DFT results

1. an isolated pair of neutral Cr and Lu atoms, lowest electronic state found, head-on collision, by centre-of-mass energy: scalar-relativistic ωB97M-V (remark: not checked against measurements) minimum interatomic separation R$_{min}$ in a collision at 1000 eV 0.620 Å, minimum interatomic separation R$_{min}$ in a collision at 3000 eV 0.4476 Å
2. an isolated pair of neutral Ni and Zr atoms, lowest electronic state found, head-on collision, by centre-of-mass energy: scalar-relativistic PBE0 (remark: not checked against measurements) minimum interatomic separation R$_{min}$ in a collision at 1000 eV 0.599 Å, minimum interatomic separation R$_{min}$ in a collision at 3000 eV 0.4184 Å
3. free pair of neutral scandium and molybdenum atoms, lowest electronic state found, head-on collision, by centre-of-mass energy: scalar-relativistic ωB97M-V (remark: not checked against measurements) minimum interatomic separation R$_{min}$ in a collision at 1000 eV 0.575 Å, minimum interatomic separation R$_{min}$ in a collision at 3000 eV 0.3949 Å
4. an isolated pair of neutral Ba and Hf atoms, lowest electronic state found, head-on collision, by centre-of-mass energy: scalar-relativistic MP2 (remark: not checked against measurements) minimum interatomic separation R$_{min}$ in a collision at 1000 eV 0.751 Å
5. free pair of neutral calcium and barium atoms, lowest electronic state found, head-on collision, by centre-of-mass energy: scalar-relativistic CCSD(T) (remark: not checked against measurements) minimum interatomic separation R$_{min}$ in a collision at 10 eV 1.928 Å, minimum interatomic separation R$_{min}$ in a collision at 30 eV 1.557 Å, minimum interatomic separation R$_{min}$ in a collision at 100 eV 1.180 Å, minimum interatomic separation R$_{min}$ in a collision at 300 eV 0.883 Å, minimum interatomic separation R$_{min}$ in a collision at 3000 eV 0.4226 Å
6. an isolated pair of neutral Si and Ar atoms, lowest electronic state found, head-on collision, by centre-of-mass energy: scalar-relativistic ωB97M-V (remark: not checked against measurements) minimum interatomic separation R$_{min}$ in a collision at 1 eV 2.105 Å, minimum interatomic separation R$_{min}$ in a collision at 3 eV 1.816 Å, minimum interatomic separation R$_{min}$ in a collision at 10 eV 1.506 Å, minimum interatomic separation R$_{min}$ in a collision at 30 eV 1.239 Å, minimum interatomic separation R$_{min}$ in a collision at 100 eV 0.942 Å, minimum interatomic separation R$_{min}$ in a collision at 300 eV 0.651 Å
7. an isolated pair of neutral Cd and Tl atoms, lowest electronic state found, head-on collision, by centre-of-mass energy: scalar-relativistic CCSD(T) (remark: not checked against measurements; lacks spin-orbit coupling, which matters here) minimum interatomic separation R$_{min}$ in a collision at 1 eV 2.340 Å, minimum interatomic separation R$_{min}$ in a collision at 3 eV 2.116 Å, minimum interatomic separation R$_{min}$ in a collision at 10 eV 1.837 Å, minimum interatomic separation R$_{min}$ in a collision at 30 eV 1.575 Å, minimum interatomic separation R$_{min}$ in a collision at 100 eV 1.287 Å
8. free pair of neutral arsenic and tungsten atoms, lowest electronic state found, head-on collision, by centre-of-mass energy: scalar-relativistic Hartree-Fock (remark: not checked against measurements) minimum interatomic separation R$_{min}$ in a collision at 1000 eV 0.669 Å, minimum interatomic separation R$_{min}$ in a collision at 3000 eV 0.4945 Å
9. an isolated pair of neutral Ti and Rb atoms, lowest electronic state found, head-on collision, by centre-of-mass energy: scalar-relativistic ωB97M-V (remark: not checked against measurements) minimum interatomic separation R$_{min}$ in a collision at 1 eV 2.316 Å, minimum interatomic separation R$_{min}$ in a collision at 3 eV 2.006 Å, minimum interatomic separation R$_{min}$ in a collision at 10 eV 1.679 Å, minimum interatomic separation R$_{min}$ in a collision at 30 eV 1.385 Å, minimum interatomic separation R$_{min}$ in a collision at 100 eV 1.070 Å, minimum interatomic separation R$_{min}$ in a collision at 300 eV 0.813 Å
10. free pair of neutral scandium and cobalt atoms, lowest electronic state found, head-on collision, by centre-of-mass energy: scalar-relativistic Hartree-Fock (remark: not checked against measurements) minimum interatomic separation R$_{min}$ in a collision at 10 eV 1.509 Å, minimum interatomic separation R$_{min}$ in a collision at 30 eV 1.159 Å, minimum interatomic separation R$_{min}$ in a collision at 100 eV 0.898 Å, minimum interatomic separation R$_{min}$ in a collision at 300 eV 0.694 Å, minimum interatomic separation R$_{min}$ in a collision at 1000 eV 0.508 Å, minimum interatomic separation R$_{min}$ in a collision at 3000 eV 0.3405 Å
11. an isolated pair of neutral Br and Ir atoms, lowest electronic state found, head-on collision, by centre-of-mass energy: scalar-relativistic ωB97M-V (remark: not checked against measurements) minimum interatomic separation R$_{min}$ in a collision at 300 eV 0.931 Å, minimum interatomic separation R$_{min}$ in a collision at 1000 eV 0.689 Å, minimum interatomic separation R$_{min}$ in a collision at 3000 eV 0.508 Å
12. free pair of neutral antimony and tantalum atoms, lowest electronic state found, head-on collision, by centre-of-mass energy: scalar-relativistic r²SCAN (remark: not checked against measurements; lacks spin-orbit coupling, which matters here) minimum interatomic separation R$_{min}$ in a collision at 1 eV 1.995 Å, minimum interatomic separation R$_{min}$ in a collision at 3 eV 1.921 Å, minimum interatomic separation R$_{min}$ in a collision at 10 eV 1.763 Å, minimum interatomic separation R$_{min}$ in a collision at 30 eV 1.537 Å, minimum interatomic separation R$_{min}$ in a collision at 100 eV 1.249 Å